DFT results

Compound	Space group	System	Method	Result	measured
WHfCAl	R3m	lattice parameters set to WTiCAl values	r2SCAN meta-GGA	density of states within about 0.2 eV of the Fermi level 0.471 states/eV per atom; mean Fermi velocity 3.981 10⁵ m/s	-
Cu₄BN₂Cl	P4/mmm	-	MACE-MPA-0 (machine-learned potential)	elastic constant C44 6.79 GPa	-
hexagonal diamond silicon	P6₃/mmc	-	GFN1-xTB (tight binding)	elastic constant C44 34.59 GPa	-
cubic gallium antimonide	-	-	TASK	mean electron effective mass 0.04 m_e	electron mass = 0.042 m_e (averaged)
In₂Ga₆Se₅S₃	P3m1	pressurized to 1.5 GPa	PBE+D3(BJ)	volume 24 Å³/atom	-
LiMn₄Ni₃O₁₂	R3̄	-	r2SCAN meta-GGA	largest spin moment on one atom 3.040 μB	-
ordered PbS₀.₅Se₀.₅	P2/m	(010) biaxial strain, ε∥ = +2%, ε⊥ = 0	PET-MAD-S 1.6 (machine-learned potential)	energy relative to the unstrained cell 7.947 meV/atom; mean in-plane stress, positive in tension 2.162 GPa	-
ordered Mg₀.₈Zn₀.₂O	R3̄m	-	DFT (PBEsol)	lattice constant a 2.988 Å; lattice constant c 36.52 Å; density 4.279 g/cm³; mean distance to the nearest neighbour 2.106 Å	-
MgSnO2	Imma	-	PBE+D3(BJ)	density 4.429 g/cm³; mean distance to the nearest neighbour 2.058 Å; lattice constant a 5.530 Å; lattice constant b 5.578 Å; lattice constant c 8.509 Å; mean distance from the Mg site to its 4 nearest neighbours 2.003 Å	-
YLuAl₂O₆	P3̄m1	+1.2% strain applied along the [0001] axis	r2SCAN meta-GGA	theoretical smallest direct gap 4.622 eV	-
Gd₂MnFeSi₂	P4̄m2	-	SevenNet-l3i5 (machine-learned potential)	shear modulus (Hill average) 41.65 GPa; Young's modulus (Hill average) 109.5 GPa; elastic constant C11 164.0 GPa; elastic constant C12 75.33 GPa; elastic constant C13 80.33 GPa; elastic constant C33 105.9 GPa	-
Ta₂WC₃	C2/m	pressurized to 10 GPa	DFT (PBEsol)	volume 10 Å³/atom	-